a-As51Se49 (at.%) by r2SCAN+D3 (remark: a learned potential made the glass) => ΔE_form -0.00894 eV atom⁻¹
a-Sn15Ge13Sb22Se50 (at.%) by r2SCAN with HSE06's shift (remark: a learned potential made the glass; this method failed a lab check: Tauc gap, between like materials) => theoretical Tauc gap 0.624 eV